crystal, system, theory, remark, result
AlN(10-10) passivated with one NH2 group on every outermost Al and one H atom on every outermost N, "band of the Si-N stretch of NH bonded to Al and Si (mixed with the skeletal bend at Si bonded to three C and N; one mode per cell) at the reacting site after the step N-H* + SiMe3(NMe2) → N-SiMe3* + HNMe2, computational cell 0.9 nm² in area", r2SCAN+rVV10, not checked against measurements; the product may have lower forms, "infrared intensity (per cell, field normal to the surface) 88 km/mol"
ZnO (space group P63mc) doped with 2.6×10²¹ cm⁻³ As (6.25% of the Zn sublattice), "periodic neutral doping, host r2SCAN lattice, single mirror plane at the site, without spin-orbit coupling", TASK on r2SCAN geometries, the same calculation in HSE06 missed its lab check, optical effective mass along c (undoped host with as many electrons in rigid bands) 0.545 m_e; optical effective mass perpendicular to c (undoped host with as many electrons in rigid bands) 0.567 m_e
interstitial H near the HfO2/GaN(0001) interface, "GaN side of interface 2, 0.1 Å in, N face (000-1) against HfO2, bonds to 1 N when q = +1, to 2 Hf when q = -1", HSE06 hybrid DFT, one site in one model, "net spin moment (charge state +1) 0.00 μB; length of the H atom's shortest bond, to N (charge state +1) 1.033 Å; intrinsic atomic orbital (IAO) charge of the H atom (charge state +1) 0.29 e"
CH2C(CH)NH* dissociating to CH2C(CH)N* + H* on Al/Cu-terminated θ-CuAl2(101), -, harmonic transition-state theory on optB88-vdW//rev-vdW-DF2, the same calculation in rev-vdW-DF2 missed its lab check on barriers, "log10 of the backward rate constant in s⁻¹ (300 °C, per site at unit coverages) 0.0"
monoclinic HfO2, "Ta at the Hf position adjacent to Ca at the Hf position, charge 0, spin 1/2, about C1 symmetry, nucleus: Hf with 7 O at 2.03 to 2.23 Å, 3.2 Å from the atom with the most spin", HSE06 hybrid DFT, this charge is never the stable one, net spin on the atom (in its Voronoi cell) -0.003 electrons; net d spin on the atom (in its PAW sphere) -0.003 electrons
Cl-precovered Rh(111) (6.0 Cl per nm²) with adsorbed (CH3)3CNH2, slab area 1.01 × 10⁻¹⁴ cm² per cell, RPBE//rev-vdW-DF2, the same calculation in rev-vdW-DF2 missed its lab check on clean surfaces, adsorption energy (negative if bound) 0.08 eV; change in adsorption energy from the clean surface (positive if weaker) 0.39 eV
amorphous ternary oxide containing indium and zinc in a mole ratio of 1 to 5, "O atom (neighbours Zn at 1.91 Å (which has 4 O), Zn at 1.96 Å (3 O), Zn at 2.03 Å (4 O), In at 2.16 Å (5 O); 2.51 Å from the defect) at an O vacancy (charge 0; the missing O was bonded to 1 In and 3 Zn; nearest metals Zn at 1.7 Å, Zn at 1.7 Å, Zn at 1.7 Å, In at 2.5 Å and In at 3.4 Å), 1 eV smearing, energy calibration from the experimental ZnO peak position", r2SCAN with a full core hole, not checked against measurements; a learned potential made the glass, peak cross-section of the O K-edge absorption (1st of 2 peaks) 0.96 Mb; peak cross-section of the O K-edge absorption (2nd of 2 peaks) 1.03 Mb
bare (10-10) surface of GaN, "band of the symmetric C-H stretch of CH3 bonded to Si (the higher in wavenumber of 2 such; 2 modes per cell) at the reacting site after the step SiMe3(NMe2) → SiMe3* + NMe2*, computational cell 1.0 nm² in area", r2SCAN+rVV10, not checked against measurements; the product may have lower forms, "infrared intensity (per cell, field normal to the surface) 12 km/mol"